DFT results

DFT (PBEsol) run on SrZrO3 (perovskite), (110) film at 0% biaxial strain, space group P-1, pseudocubic axes a ≤ b, single domain at 0 K and fixed strain (remark: not checked against measurements) finished: orientationally averaged static dielectric constant = 37.3, static k value in the film thickness direction = 38.2, static dielectric constant along a = 40.0, static permittivity εb = 36.0, static permittivity εc = 35.8
r2SCAN meta-GGA run on amorphous multicomponent oxide with In, Ga and Zn cations in a mole ratio of 3:1:2, O atom (bonded to 3 In at 2.13 to 2.18 Å), defect-free, quenched sample 2 (remark: such values missed their lab check; a learned potential made the glass) finished: ¹⁷O quadrupolar coupling constant C_Q = 5.97 MHz, η (EFG) = 0.36
DFT (PBEsol) run on Al (#225), Y solute substituting for Al at the 60° dislocation with Burgers vector 1/2⟨110⟩, Burgers vector 1/2⟨110⟩, line along ⟨110⟩, glide plane (111), one defect per 8.5 Å of line (remark: the same calculation in r2SCAN missed its lab check) finished: binding energy to the dislocation (positive = attractive) = 0.70 eV
DFT (PBEsol) run on clean ZrN(100) surface with an adsorbed Mo_5 cluster, lowest form found, unreacted with the surface (remark: the same calculation in r2SCAN+rVV10 missed its lab check) finished: binding energy per atom relative to isolated adatoms (positive = bound) = 1.67 eV, ΔE for detaching one adatom to infinite separation on the surface = 1.75 eV, excess energy per atom relative to the bulk metal = 1.83 eV, average energy per atom needed to remove all atoms of the cluster from the surface to vacuum as free atoms = 5.29 eV, E_3 + E_2 − EN (adsorbed clusters, N the total number of atoms) = 2.83 eV
RPBE//r2SCAN+rVV10 run on bare TiN(100), reaction hexyne → C6H9* + H* (by C-H scission, on the surface's metal atoms; hexyne = 3-hexyne), 1.16 nm² cell (remark: r2SCAN+rVV10 missed its lab check on barriers) finished: activation barrier from the adsorbed state = 1.32 eV, energy of the transition state with respect to the separated reactants = 1.65 eV
PBE0-D3(BJ) run on gas-phase reaction Pb(NEt2)4 → Pb(NHEt)(NEt2)3 + C2H4 finished: magnitude of the imaginary vibrational frequency at the first-order saddle point = 1346 cm⁻¹, dTS(C-H), breaking bond = 1.626 Å, dTS(N-C), breaking bond = 1.531 Å, internuclear distance of the partially formed N-H bond in the activated complex = 1.181 Å
scalar-relativistic MP2 run on an isolated pair of neutral Cr and Ir atoms, lowest electronic state found, classical scattering by the repulsive part of the potential, by centre-of-mass energy (remark: not checked against measurements; far from CCSD(T), as second order isn't enough) finished: diffusion cross section at 100 eV = 3.94 Å², diffusion cross section at 300 eV = 2.64 Å², diffusion cross section at 1000 eV = 1.55 Å², diffusion cross section at 3000 eV = 0.852 Å²
r2SCAN+rVV10 run on Si0.5Ge0.5(100)-(2×1), with one H on each dimer atom, gain peak (mostly the rock of CH3 bonded to N; the higher in wavenumber of 2 such) in the infrared difference spectrum (after less before, reacting groups only, field normal to the surface, 20 cm-1 line width) of the step Si-H* + Hf(NMe2)4 → Si-Hf(NMe2)3* + HNMe2, 1.2 nm² cell (remark: not checked against measurements; this method's intensities are noisy on Si and Ge, and weak ones by twofold or more; one random arrangement of the alloy; the product may have lower forms) finished: IR intensity gained per cell (single-line equivalent at equal height) = 11 km/mol
transition-state theory on ωB97M-V//r2SCAN+rVV10 run on OH-terminated amorphous SiO2 (4.1 OH nm⁻²), reaction O-H* + HfCl4 → O-HfCl3* + HCl at a full inhibitor layer of acetic acid (bound by AcOH + OH* → C2H3O2* + H2O; 3.4 per nm²), 1.45 nm² cell, gas at 10 Pa (remark: not checked against measurements; one patch of a glass that a learned potential made; the slab has a lower form; with estimated vibrations) finished: Arrhenius activation energy Ea with the adsorbed state as initial state, T = 250 °C = 1.20 eV, lg(k/s⁻¹) for the reaction starting from the adsorbed state, 250 °C = 1.6, log10 of the reactive uptake coefficient at 250 °C = -2.3
HSE06 on r2SCAN+rVV10 geometries run on rock salt AlN with Dy on 16.7% of the cation sites, stress-free, one quasi-random Al40Dy8N48 cell (remark: this method missed its lab check; 4f levels left out) finished: computed band gap (counting any defect levels) = 3.17 eV
LAK on r2SCAN geometries run on Ga2O3 (amorphous), O atom (bonded to 3 Ga; 3.47 Å from the defect) at an O vacancy (charge 0; the missing O was bonded to 3 Ga; nearest metals Ga at 1.6 Å, Ga at 1.6 Å, Ga at 3.0 Å, Ga at 3.1 Å and Ga at 3.8 Å) (remark: such values missed their lab check; a learned potential made the glass; the sign means little, as η is near 1) finished: ¹⁷O quadrupolar coupling constant C_Q = -5.07 MHz
RPBE//rev-vdW-DF2 run on Ni* on Ni/Si-terminated NiSi(111), 1.16 nm² cell (remark: not checked against measurements) finished: average formation energy per adsorbate at a coverage of 0.9 nm⁻², relative to bulk Ni = -0.59 eV, average formation energy per adsorbate at a coverage of 2.6 nm⁻², relative to bulk Ni = -0.61 eV, average formation energy per adsorbate at a coverage of 5.2 nm⁻², relative to bulk Ni = -0.38 eV, average formation energy per adsorbate at a coverage of 7.8 nm⁻², relative to bulk Ni = -0.29 eV
rev-vdW-DF2 run on bond cleavage in Si3H8* giving SiH3SiH2SiH2* + H* on Si-terminated C54-TiSi2(111) after preadsorption of 10.3 Cl atoms nm⁻², 1.36 nm² cell (remark: this method missed its lab check on clean surfaces' barriers; the layer has a lower arrangement that the search missed; the surface itself rearranges; counts from the reactant's rearranged layer; the top may be too high, as its layer is in a higher form than the reactant's; may include a further rebuilding of the surface) finished: Ea,app (from the gas-phase reactant) = 1.61 eV
LAK on r2SCAN geometries run on amorphous multicomponent oxide with In, Ga and Zn cations in a mole ratio of 1:1:2, O atom (neighbours Ga at 1.82 Å (which has 3 O), Zn at 1.96 Å (4 O), In at 2.02 Å (4 O); 2.8 Å from the defect) at an O vacancy holding one H (charge 0; as H on metal; the missing O was bonded to 2 Ga and 1 Zn; nearest metals Ga at 1.9 Å, Zn at 2.5 Å, Ga at 2.7 Å, Zn at 3.1 Å and Zn at 3.2 Å) (remark: a learned potential made the glass; this form is never the stable one in HSE06) finished: local s spin magnetization inside the PAW sphere = 0.005 electrons, p component of the local spin magnetization in the PAW sphere = 0.053 electrons
ωB97M-V//ωB97X-D3(BJ) run on breakup of the free negative ion CoFCl2⁻ into CoFCl⁻ and Cl fragments (remark: not checked against measurements) finished: dissociation energy D_0 = 3.94 eV
CCSD(T)//ωB97X-D3(BJ) run on the gas-phase dissociation OsO → Os + O (remark: not checked against measurements; some of this molecule's thresholds have a large triples correction; a ground state's spin is unsure; lacks the spin-orbit correction) finished: dissociation energy at 0 K = 4.98 eV
r2SCAN+rVV10 run on OH-terminated amorphous Ta2O5 (4.7 OH nm⁻²), reaction [C5H7O2]* + Hf(NMe2)4 → NMe2* + [C5H7O2]Hf(NMe2)3* (Hf(NMe2)4 = tetrakis(dimethylamido)hafnium) at a full inhibitor layer of acetylacetone (enol) (bound by Hacac + OH* → C5H7O2* + H2O; 3.1 per nm²), less one molecule per cell,, 1.27 nm² cell (remark: not checked against measurements; one patch of a glass that a learned potential made; other bonds change too; the slab has a lower form) finished: reaction energy from the separated reactants to the adsorbed products = -2.08 eV
RPBE + Boltzmann transport run on CuAu-type MgIn (remark: the same calculation in r2SCAN missed its lab check) finished: ρa(673 K), phonon-limited = 13.2 uOhm cm, electron-phonon resistivity at 673 K along [001] = 16.5 uOhm cm, orientationally averaged phonon-limited resistivity at 673 K = 14.2 uOhm cm
PBE0-D3(BJ)//ωB97X-D3(BJ) run on gas-phase dissociation CF2=CFCH=CH2 → CF2CFCHCH + H, parent molecule: 1,1,2-trifluoro-1,3-butadiene (remark: not checked against measurements) finished: dissociation energy at 0 K = 4.68 eV
CCSD(T)//ωB97X-D3(BJ) run on gas-phase dissociation ZrCpBr → ZrCp + Br (remark: not checked against measurements; a ground state's spin is unsure) finished: dissociation energy at 0 K = 5.03 eV
r2SCAN meta-GGA run on amorphous InGaZnO4, O atom (neighbours Zn at 1.90 Å (which has 4 O), Zn at 1.95 Å (3 O), Zn at 2.00 Å (4 O), Zn at 2.09 Å (5 O); 3.51 Å from the defect) at an O vacancy (charge +1; the missing O was bonded to 2 Ga and 1 Zn; nearest metals Ga at 2.3 Å, Zn at 2.7 Å, Ga at 3.2 Å, Ga at 3.3 Å and Zn at 3.5 Å) (remark: not checked against measurements; a learned potential made the glass; this form is never the stable one in HSE06) finished: ¹⁷O isotropic hfcc = -40.9 MHz, smallest-magnitude principal value of the ¹⁷O hyperfine tensor = -28.4 MHz, ¹⁷O HFC tensor principal value of intermediate magnitude = -28.6 MHz, largest-magnitude principal value of the ¹⁷O hyperfine tensor = -65.6 MHz
transition-state theory on PBE0-D3(BJ) run on gas-phase reaction Nb(NMe2)5 + HF → NbF(NMe2)4 + HNMe2 (remark: not checked against measurements; the reactants first form a complex; the barrier from the reactants' complex may be much higher) finished: lg(k′/s⁻¹) at 400 °C and 100 Pa coreactant partial pressure, pseudo-first-order = 6.4
ωB97M-V//r2SCAN+rVV10 run on SiMe3(NHSiMe3) adsorbed on bare MgO(100), coverage 0.71 per nm², intact (remark: not checked against measurements) finished: Ead (negative values indicate attraction to the surface) = -0.78 eV
ωB97M-V//PBE0-D3(BJ) run on gaseous AsBr finished: ground-state multiplicity = 3